- orthorhombic CrF6K2Mg (space group #65): r2SCAN+U largest atomic magnetic moment 3.11 μ_B, magnetisation μ_0M 0.00 T, FM stabilisation energy against the most favourable competing order -2 meV per magnetic atom
- orthorhombic La4OsPb2Y2 (space group #71): DFT-r2SCAN heat of formation -0.45 eV per atom
- tetragonal zirconium silicon selenide (space group #129): DFT-r2SCAN heat of formation -1.20 eV per atom
- Dy3In14Mo4S32 (space group R3m): DFT-r2SCAN (remark: 4f moments left out; the magnetic order is undecided) largest atomic magnetic moment 0.20 μ_B, magnetisation μ_0M 0.01 T
- Sc2Ta6Be2C9 (space group R-3m): DFT-r2SCAN theoretical density 10.64 g/cm^3, ΔE vs. competing phases 39 meV/atom, total density of states (TDOS) at E_F 0.19 per eV per atom
- MnPd5Au2 (space group P4/mmm): DFT-r2SCAN cell volume per atom 15.5 Å^3/atom
- rhombohedral Gd2Ir3Pt (space group #166): DFT-r2SCAN theoretical density 16.51 g/cm^3, ΔE vs. competing phases 16 meV/atom, cohesive energy of the solid 6.74 eV per atom, total density of states (TDOS) at E_F 0.63 per eV per atom
- orthorhombic niobium tetrabromide (space group #43): r2SCAN+D4 heat of formation -0.99 eV per atom
- tetragonal GaLiN4Si2 (space group #82): DFT-HSE06 computed band gap 4.57 eV
- monoclinic SSc2Se2 (space group #12): DFT-HSE06 heat of formation -1.99 eV per atom
- RbIn2NbSe6 (space group P1): DFT-HSE06 computed band gap 2.01 eV
- rhombohedral Be2CGe2Th3 (space group #166): DFT-r2SCAN theoretical density 9.27 g/cm^3, cohesive energy of the solid 5.74 eV per atom, total density of states (TDOS) at E_F 0.17 per eV per atom
- cubic PuTe2Th (space group #225): DFT-r2SCAN computed band gap 0.38 eV
- BiCuI4 (space group Imma): r2SCAN+rVV10 theoretical density 5.87 g/cm^3, ΔE vs. competing phases 57 meV/atom, cohesive energy of the solid 2.43 eV per atom
- tetragonal FeLi2MnO4 (space group #113): r2SCAN+U theoretical density 4.29 g/cm^3
- orthorhombic PRuTa (space group #62): DFT-HSE06 computed band gap 0.00 eV